Computed values

The Ti interstitial in 4H-SiC (total spin moment of 3 μB in the +1 charge state and 2 μB in the 0 charge state) was studied in HISS (remark: the spin is unsure; such barriers missed their lab check, and real ones can be far lower), where its Marcus capture barrier (electron capture at charge +1) equals 0.00 eV.
A Si interstitial in beta-Si3N4 (total spin moment of 0 μB in the -2 charge state and 1 μB in the -3 charge state) was studied in DD-r2SCAN (remark: a lower electronic state was found; such barriers missed their lab check, and real ones can be far lower), where its Marcus capture barrier (electron capture at charge -2) equals 0.01 eV and its Marcus capture barrier (hole capture at charge -3) equals 2.13 eV.
An Ir atom occupying a Hf lattice site in monoclinic HfO2 (total spin moment of 0 μB in the +1 charge state and 1 μB in the 0 charge state) was studied in r²SCAN (remark: the spin is unsure; a lower electronic state was found; such barriers missed their lab check, and real ones can be far lower), where its Marcus capture barrier (electron capture at charge +1) equals 1.05 eV.
Within HISS, Sc on Si's site in diamond cubic Si [Fd-3m] (net spin 1 μB at charge 0 and 0 μB at charge -1) (remark: such barriers missed their lab check, and real ones can be far lower) is found to have a Marcus capture barrier (hole capture at charge -1) of 0.05 eV.
Within HISS, the O interstitial in alpha-GaN (total spin moment of 1 μB in the +1 charge state and 0 μB in the 0 charge state) (remark: the same atoms are lower as another defect; other motions may carry the capture; such barriers missed their lab check, and real ones can be far lower) is found to have a Marcus capture barrier (electron capture at charge +1) of 0.36 eV.
The Pt interstitial in alpha-quartz SiO2 [#154] (total spin moment of 1 μB in the +1 charge state and 0 μB in the 0 charge state) was studied in HISS (remark: such barriers missed their lab check, and real ones can be far lower), where its Marcus capture barrier (electron capture at charge +1) equals 1.00 eV, its classical capture barrier from the configuration-coordinate curves (hole capture at charge 0) equals 2.31 eV and its Marcus capture barrier (hole capture at charge 0) equals 1.17 eV.